First-principles data

* Zr2SiGeTeSe in Pmm2, No. 25: r²SCAN V/N 21 Å^3/atom
* MAX-phase V2GaC: optB88-vdW V/N 12 Å^3/atom
* zirconium monogermanide in Pnma, No. 62: r²SCAN V/N 19 Å^3/atom
* Ba4SbICl4 in Cm, No. 8, uniaxial [010] strain of +1%: PBEsol V/N 37 Å^3/atom
* ScPdAgZn in F-43m, No. 216: LAK V/N 18 Å^3/atom
* In3Al4P4As3 in R3m, No. 160: PET-OMat-S (machine-learned potential) V/N 24 Å^3/atom
* Mn3Ag3O4 in R-3m, No. 166: r²SCAN (remark: not the ground state) V/N 16 Å^3/atom
* YScS2 in P4/mmm, No. 123: PBEsol V/N 19 Å^3/atom
* LaFeCoP2 in I-4m2, No. 119: HSE12s V/N 15 Å^3/atom
* Zn6S5Se in P31m, No. 157: Stillinger-Weber (force field) V/N 20 Å^3/atom
* pyrite-type SiN2, uniaxial [111] strain of +1%: r²SCAN V/N 7 Å^3/atom
* LiLuS2 in I41/amd, No. 141: HSE06 V/N 20 Å^3/atom